{"formula": "gas-phase reaction Ti(NEt2)4 → Ti(NEt2)3 + NEt2", "xc": "PBE0-D3(BJ)", "d(Ti-N) to the leaving ligand in the reactant [Å]": 1.918, "cumulative Wiberg-Mayer bond order of the leaving ligand to the remaining fragment": 0.95, "relaxed force constant of the breaking bond [N/m]": 285, "Bader fragment charge of the leaving ligand before dissociation [e]": -0.54, "unrelaxed electronic dissociation energy [kJ mol⁻¹]": 362}
{"formula": "gas-phase reaction Ti(NH2)3(NMe2) → Ti(NH2)2(NMe2) + NH2", "xc": "PBE0-D3(BJ)", "d(Ti-N) to the leaving ligand in the reactant [Å]": 1.906, "cumulative Wiberg-Mayer bond order of the leaving ligand to the remaining fragment": 0.99, "relaxed force constant of the breaking bond [N/m]": 305, "Bader fragment charge of the leaving ligand before dissociation [e]": -0.57, "unrelaxed electronic dissociation energy [kJ mol⁻¹]": 403}
{"formula": "gas-phase reaction Ti(NMe2)3(OH) → Ti(NMe2)2(OH) + NMe2", "xc": "PBE0-D3(BJ)", "d(Ti-N) to the leaving ligand in the reactant [Å]": 1.894, "cumulative Wiberg-Mayer bond order of the leaving ligand to the remaining fragment": 0.97, "relaxed force constant of the breaking bond [N/m]": 306, "Bader fragment charge of the leaving ligand before dissociation [e]": -0.51, "unrelaxed electronic dissociation energy [kJ mol⁻¹]": 352}
{"formula": "gas-phase reaction TiCl3(NCO) → TiCl3 + NCO", "xc": "PBE0-D3(BJ)", "d(Ti-N) to the leaving ligand in the reactant [Å]": 1.849, "cumulative Wiberg-Mayer bond order of the leaving ligand to the remaining fragment": 0.95, "relaxed force constant of the breaking bond [N/m]": 366, "Bader fragment charge of the leaving ligand before dissociation [e]": -0.54, "unrelaxed electronic dissociation energy [kJ mol⁻¹]": 421}
{"formula": "the gas-phase reaction TiCl3(NSi2H6) → TiCl3 + NSi2H6", "case": "NSi2H6: disilylamido", "xc": "PBE0-D3(BJ)", "d(Ti-N) to the leaving ligand in the reactant [Å]": 1.837, "cumulative Wiberg-Mayer bond order of the leaving ligand to the remaining fragment": 1.13, "relaxed force constant of the breaking bond [N/m]": 343, "Bader fragment charge of the leaving ligand before dissociation [e]": -0.40, "unrelaxed electronic dissociation energy [kJ mol⁻¹]": 397}